Calculated properties

ligand redistribution Si(OCH3)4(g) + Si2H6(g) → SiH(OCH3)3(g) + CH3OSiH2SiH3(g) | ωB97X-D3(BJ) | Si-H distance (new bond in the first product): 1.48 Å | Si-H Mayer bond order (new bond in the first product): 0.97 | Hirshfeld charge on the Si in the first product: 0.50 e | Si-O distance (new bond in the second product): 1.65 Å | Si-O Mayer bond order (new bond in the second product): 1.14 | Hirshfeld charge on the Si at the reaction site in the second product: 0.29 e
gaseous SiHCl2Br⁺, doublet, cation of: bromodichlorosilane | ωB97X-D3(BJ) | Si-H distance: 1.459 Å | shortest Si-Cl distance (center to ligand): 1.967 Å | longest Si-Cl distance (center to ligand): 2.047 Å | Si-Br distance: 2.286 Å | smallest Br-Si-Cl angle: 81 degrees | largest Br-Si-Cl angle: 112 degrees
first transition state in the aqueous cleavage of the Si-H bond of Si(GeH3)(SiH3)(OH)-H (a cluster model of SiGe) by OH⁻, 3 further explicit waters, etchant at 1 mol/L, associative path; at this point: Si-O forms and H transfer | B3LYP-D4/C-PCM | Si-H distance (bond to the leaving group): 1.478 Å | magnitude of the imaginary frequency: 676 cm-1 | Si-O distance (forming bond): 2.590 Å | angle between the forming bond and the bond to the leaving group: 73 degrees
the first transition state in the aqueous oxidation of the Si-H bond of Si(BH3⁻)(SiH3)(OH)-H (a cluster model of silicon with boron) by HO2⁻, 3 further explicit waters, etchant at 1 mol/L, multistep oxidation; at this point: Si-O forms | B3LYP-D4/C-PCM (remark: continuum solvation is poor at so high a charge) | Si-H distance (bond to the leaving group): 1.496 Å | magnitude of the imaginary frequency: 34 cm-1 | Si-O distance (forming bond): 2.282 Å | angle between the forming bond and the bond to the leaving group: 74 degrees
first transition state in the aqueous cleavage of the Si-H bond of SiH(SiH3)2-H (a cluster model of silicon) by water (helped by NH3), 3 further explicit waters, etchant at 1 mol/L, associative path; at this point: Si-O forms and H transfer | B3LYP-D4/C-PCM | Si-H distance (bond to the leaving group): 1.492 Å | magnitude of the imaginary frequency: 63 cm-1 | Si-O distance (forming bond): 2.114 Å | angle between the forming bond and the bond to the leaving group: 84 degrees
gas-phase oxidative addition Rh(C2H4)2(acac) + SiH4 → RhH(C2H4)2(SiH3)(acac), acac: acetylacetonate | ωB97X-D3(BJ) | Si-H distance (broken bond, in the product): 2.60 Å | Si-H Mayer bond order (broken bond, in the product): 0.05 | Rh-Si distance (new bond in the product): 2.31 Å | Rh-Si Mayer bond order (new bond in the product): 0.93 | Rh-H distance (new bond in the product): 1.53 Å | Rh-H Mayer bond order (new bond in the product): 0.85
first transition state in the aqueous cleavage of the Si-H bond of Si(OSiH3)3-H (a cluster model of silicon's native oxide) by HF with H3O⁺, 3 further explicit waters, etchant at 1 mol/L, its parts already together, associative path; at this point: Si-F forms and 2 H transfers | B3LYP-D4/C-PCM | Si-H distance (bond to the leaving group): 1.463 Å | magnitude of the imaginary frequency: 174 cm-1 | Si-F distance (forming bond): 2.064 Å | angle between the forming bond and the bond to the leaving group: 80 degrees
gaseous SiH2(OtBu)⁻, singlet, anion of: (tert-butoxo)dihydridosilicon | ωB97X-D3(BJ) | Si-H distance (center to ligand): 1.556 Å | Si-O distance: 1.749 Å | H-Si-H angle: 92 degrees | H-Si-O angle: 101 degrees
gas-phase abstraction reaction of H atoms with SiH2I2 to give SiHI2 and H2 | ωB97X-D3(BJ) | Si-H distance (reacting bond in the first reactant): 1.48 Å | Si-H Mayer bond order (reacting bond in the first reactant): 0.94 | Hirshfeld charge on the Si in the first reactant: 0.24 e
gaseous SiH3Me, name: methylsilane | ωB97X-D3(BJ) | Si-H distance (center to ligand): 1.486 Å | Si-C distance: 1.872 Å | C-Si-H angle: 111 degrees | H-Si-H angle: 108 degrees
first transition state in the aqueous cleavage of the Si-H bond of Si-H at a corner of a ten-atom cage cut from silicon and capped with H, as on a (111) face (a cluster model of silicon) by HF2⁻, 3 further explicit waters, etchant at 1 mol/L, associative path; at this point: Si-F forms and 2 H transfers | B3LYP-D4/C-PCM | Si-H distance (bond to the leaving group): 1.489 Å | magnitude of the imaginary frequency: 152 cm-1 | Si-F distance (forming bond): 2.148 Å | angle between the forming bond and the bond to the leaving group: 82 degrees
first transition state in the aqueous cleavage of the Si-H bond of SiH(SiH3)2-H (a cluster model of silicon) by water, 3 further explicit waters, in pure water, associative path; at this point: Si-O forms and 2 H transfers | B3LYP-D4/C-PCM | Si-H distance (bond to the leaving group): 1.496 Å | magnitude of the imaginary frequency: 303 cm-1 | Si-O distance (forming bond): 1.957 Å | angle between the forming bond and the bond to the leaving group: 88 degrees
second transition state in the aqueous oxidation of the Si-H bond of Si-H on the dimer of a nine-atom cage cut from Si(100) and capped with H (a cluster model of silicon) by HO2⁻, 3 further explicit waters, etchant at 1 mol/L, multistep oxidation; at this point: H-O forms, Si-H breaks, O-O breaks and H transfer | B3LYP-D4/C-PCM | Si-H distance (bond to the leaving group): 1.587 Å | magnitude of the imaginary frequency: 676 cm-1
an intermediate of the gas-phase oxidative addition CuCl + SiH4 → CuH(SiH3)Cl, singlet, with both the old and the new bonds | ωB97X-D3(BJ) | Si-H distance (bond that the reaction breaks): 1.57 Å | Si-H Mayer bond order (bond that the reaction breaks): 0.59 | Cu-Si distance (bond that the reaction forms): 2.45 Å | Cu-Si Mayer bond order (bond that the reaction forms): 0.43 | Cu-H distance (bond that the reaction forms): 1.60 Å | Cu-H Mayer bond order (bond that the reaction forms): 0.38
gaseous SiH2MeCl⁺, doublet, cation of: chloro(methyl)silane | ωB97X-D3(BJ) | Si-H distance (center to ligand): 1.469 Å | Si-C distance: 2.194 Å | Si-Cl distance: 1.978 Å | C-Si-Cl angle: 101 degrees | C-Si-H angle: 98 degrees | Cl-Si-H angle: 116 degrees
intermediate complex on the reactant side of the transition state for the gas-phase insertion SiH2I2 + SiH2 → SiH3SiHI2, singlet state | ωB97X-D3(BJ) | Si-H distance (bond that the reaction breaks): 1.47 Å | Si-H Mayer bond order (bond that the reaction breaks): 0.94 | Si-Si distance (bond that the reaction forms): 3.02 Å | Si-Si Mayer bond order (bond that the reaction forms): 0.24 | Si-H distance (bond that the reaction forms): 3.12 Å | Si-H Mayer bond order (bond that the reaction forms): 0.00
transition state in the aqueous cleavage of the Si-H bond of Si-H at a corner of a ten-atom cage cut from silicon and capped with H, as on a (111) face (a cluster model of silicon) by HF, 3 further explicit waters, etchant at 1 mol/L, direct path with no adduct; at this point: Si-F forms, Si-H breaks and 3 H transfers | B3LYP-D4/C-PCM | Si-H distance (bond to the leaving group): 1.773 Å | magnitude of the imaginary frequency: 1060 cm-1 | Si-F distance (forming bond): 1.704 Å | angle between the forming bond and the bond to the leaving group: 81 degrees
third transition state in the aqueous oxidation of the Si-H bond of Si(OH)F2-H by peracetic acid, 3 further explicit waters, etchant at 1 mol/L, multistep oxidation; at this point: Si-O forms | B3LYP-D4/C-PCM | Si-H distance (bond to the leaving group): 1.467 Å | magnitude of the imaginary frequency: 82 cm-1 | Si-O distance (forming bond): 2.595 Å | angle between the forming bond and the bond to the leaving group: 77 degrees
gaseous SiH3(SMe) | PBE0-D3(BJ) | Si-H distance (centre to ligand): 1.482 Å | Si-S distance (centre to ligand): 2.125 Å | intrinsic atomic orbital charge on the central Si: 0.56 e | Bader charge on the central Si: 2.68 e
first transition state in the aqueous oxidation of the Si-H bond of SiH(SiH3)2-H (a cluster model of silicon) by ClO⁻, 3 further explicit waters, etchant at 1 mol/L, multistep oxidation; at this point: Si-O forms | B3LYP-D4/C-PCM | Si-H distance (bond to the leaving group): 1.543 Å | magnitude of the imaginary frequency: 52 cm-1 | Si-O distance (forming bond): 2.178 Å | angle between the forming bond and the bond to the leaving group: 176 degrees
Si(GeH3)3-H (solvent: water), starting structure, before any attack on the bond at the dash | B3LYP-D4/C-PCM | Si-H distance (bond to the leaving group): 1.490 Å
the transition state of the gas-phase abstraction SiH2I2 + H → SiHI2 + H2, doublet path | ωB97X-D3(BJ) | Si-H distance (breaking bond): 1.54 Å | Si-H Mayer bond order (breaking bond): 0.79 | H-H distance (forming bond): 1.30 Å | H-H Mayer bond order (forming bond): 0.14
gas-phase silylation TS for SiH2Cl2 + Si2H6 → SiH3SiHCl2 + SiH4, singlet-state reaction | ωB97X-D3(BJ) | Si-H distance (breaking bond): 1.61 Å | Si-H Mayer bond order (breaking bond): 0.49 | Si-Si distance (breaking bond): 2.55 Å | Si-Si Mayer bond order (breaking bond): 0.51 | Si-Si distance (forming bond): 2.60 Å | Si-Si Mayer bond order (forming bond): 0.48
first-order saddle point on the gas-phase addition pathway from WO2Cl2 + SiH4 to WH(O)(SiH3O)Cl2, singlet-state reaction | ωB97X-D3(BJ) | Si-H distance (breaking bond): 1.71 Å | Si-H Mayer bond order (breaking bond): 0.44 | W-H distance (forming bond): 1.83 Å | W-H Mayer bond order (forming bond): 0.48 | Si-O distance (forming bond): 1.94 Å | Si-O Mayer bond order (forming bond): 0.55